| formula | method | E_form [eV atom⁻¹] |
|---|---|---|
| perovskite BaSnO3 | HSE | -2.30 |